First-principles data

DD-PBE0 on HSE06 geometries predicts that La on Al's site next to Si on Al's site in α-Al2O3 [R-3c] (charge 0, spin 1/2, about C1 symmetry, nucleus: O with 2 Al at 1.71 to 1.80 Å and 1 La at 2.09 Å, 2.35 Å from the atom with the most spin) (remark: this charge is never the stable one) has an a$_{iso}$(¹⁷O) of -105 MHz, an axial component of the ¹⁷O hyperfine tensor, (A∥ − A$_{iso}$)/2 of -14.4 MHz, an eQV_zz/h at the ¹⁷O nucleus of 3.00 MHz and a net spin within the atom's Voronoi cell of 0.109 electrons.
r2SCAN on HSE06 geometries predicts that $\mathrm{Ti_{Hf}}$-$\mathrm{H_{i}}$ in o-HfO$_2$ [Pca2$_1$, no. 29] (charge -3, spin 1, about C1 symmetry, nucleus: O with 3 Hf at 2.04 to 2.32 Å, 1 H at 2.15 Å and 1 Ti at 2.25 Å, 2.25 Å from the atom with the most spin) (remark: the electron may be partly the host's own; in a test radical the isotropic part was over 25% off the all-electron value) has an a$_{iso}$(¹⁷O) of 0.22 MHz and an axial component of the ¹⁷O hyperfine tensor, (A∥ − A$_{iso}$)/2 of -0.54 MHz.
DD-PBE0 on HSE06 geometries predicts that $\mathrm{Al_{Ge}}$-$\mathrm{F_{O}}$ in hexagonal GeO$_2$ (charge +1, spin 1/2, about C1 symmetry, nucleus: O with 1 Al at 1.68 Å and 1 Ge at 1.73 Å, 2.77 Å from the atom with the most spin) (remark: HSE06, which gave the structure, may spread the hole too far) has an a$_{iso}$(¹⁷O) of -2.73 MHz, an axial component of the ¹⁷O hyperfine tensor, (A∥ − A$_{iso}$)/2 of -7.10 MHz, an eQV_zz/h at the ¹⁷O nucleus of -5.80 MHz and a net spin within the atom's Voronoi cell of 0.038 electrons.
HSE06 gives $\mathrm{Al_{Y}}$-$\mathrm{Vac_{O}}$ in cubic Y$_2$O$_3$ (charge +1, spin 1/2, on the Y site with 6 O at a mean 2.28 Å, about C1 symmetry, nucleus: O with 4 Y at 2.20 to 2.36 Å, 6.09 Å from the atom with the most spin) an a$_{iso}$(¹⁷O) of -10.2 MHz, an axial component of the ¹⁷O hyperfine tensor, (A∥ − A$_{iso}$)/2 of -1.41 MHz, an eQV_zz/h at the ¹⁷O nucleus of -0.76 MHz, a quadrupole asymmetry parameter of 0.36, a net spin within the atom's Voronoi cell of 0.010 electrons and a PAW-sphere s spin population of the atom of 0.001 electrons.
HSE06 predicts that Cl on O's site next to interstitial F in monoclinic ZrO2 [P21/c] (charge +1, spin 1/2, on the O site with 3 Zr at a mean 2.09 Å, about C1 symmetry, nucleus: O with 3 Zr at 2.04 to 2.14 Å, 2.57 Å from the atom with the most spin) (remark: this charge is never the stable one) has an a$_{iso}$(¹⁷O) of -5.97 MHz, an axial component of the ¹⁷O hyperfine tensor, (A∥ − A$_{iso}$)/2 of -4.08 MHz, an eQV_zz/h at the ¹⁷O nucleus of -0.86 MHz, a quadrupole asymmetry parameter of 0.44, a net spin within the atom's Voronoi cell of 0.021 electrons and a PAW-sphere s spin population of the atom of 0.001 electrons.
DD-PBE0 on HSE06 geometries predicts that Al on Zr's site next to La on Hf's site in HfZrO4 [Pc] (polar orthorhombic phase, Hf and Zr in alternate (001) planes, charge -1, spin 1/2, about C1 symmetry, nucleus: O with 1 O at 2.11 Å, 1 Zr at 2.12 Å and 2 Hf at 2.13 to 2.17 Å, 2.11 Å from the atom with the most spin) (remark: this charge is never the stable one) has an a$_{iso}$(¹⁷O) of -68.1 MHz, an axial component of the ¹⁷O hyperfine tensor, (A∥ − A$_{iso}$)/2 of -75.4 MHz, an eQV_zz/h at the ¹⁷O nucleus of -6.50 MHz and a net spin within the atom's Voronoi cell of 0.455 electrons.
PBEsol on HSE06 geometries predicts that Al on Si's site next to interstitial Li in alpha-quartz SiO2 [P3221] (charge +1, spin 1/2, about C1 symmetry, nucleus: O with 1 Si at 1.61 Å, 1 Al at 1.73 Å and 1 Li at 1.96 Å, 2.76 Å from the atom with the most spin) (remark: HSE06, which gave the structure, may spread the hole too far) has an a$_{iso}$(¹⁷O) of -2.23 MHz, an axial component of the ¹⁷O hyperfine tensor, (A∥ − A$_{iso}$)/2 of -15.2 MHz, an eQV_zz/h at the ¹⁷O nucleus of -2.99 MHz and a net spin within the atom's Voronoi cell of 0.095 electrons.
HSE06 predicts that Al on Si's site next to a vacancy of O in ZrSiO4 [I41/amd] (charge 0, spin 1/2, about Cs symmetry, nucleus: O with 1 Al at 1.71 Å and 2 Zr at 2.12 to 2.14 Å, 1.71 Å from the atom with the most spin) has an a$_{iso}$(¹⁷O) of -30.6 MHz, an axial component of the ¹⁷O hyperfine tensor, (A∥ − A$_{iso}$)/2 of -8.10 MHz, a net spin within the atom's Voronoi cell of 0.054 electrons, a PAW-sphere s spin population of the atom of 0.004 electrons and a p contribution to the site's PAW-sphere spin magnetisation of 0.035 electrons.
HSE06 predicts that $\mathrm{B_{Mg}}$-$\mathrm{Na_{Mg}}$ in B1 MgO (charge +1, spin 1/2, about C1 symmetry, nucleus: O with 5 Mg at 2.02 to 2.06 Å, 3.14 Å from the atom with the most spin) has an a$_{iso}$(¹⁷O) of -2.61 MHz, an axial component of the ¹⁷O hyperfine tensor, (A∥ − A$_{iso}$)/2 of -3.74 MHz, an eQV_zz/h at the ¹⁷O nucleus of 0.80 MHz, a quadrupole asymmetry parameter of 0.75, a net spin within the atom's Voronoi cell of 0.021 electrons and a PAW-sphere s spin population of the atom of 0.001 electrons.
PBEsol on HSE06 geometries predicts that $\mathrm{Zn_{Ga}}$-$\mathrm{Li_{i}}$ in beta-Ga$_2$O$_3$ [C2/m, no. 12] (charge +1, spin 1/2, on the Ga site with 4 O at a mean 1.84 Å, about C1 symmetry, nucleus: O with 3 Ga at 1.88 to 2.03 Å, 2.31 Å from the atom with the most spin) has an a$_{iso}$(¹⁷O) of -41.5 MHz, an axial component of the ¹⁷O hyperfine tensor, (A∥ − A$_{iso}$)/2 of -49.4 MHz, an eQV_zz/h at the ¹⁷O nucleus of -0.51 MHz and a net spin within the atom's Voronoi cell of 0.310 electrons.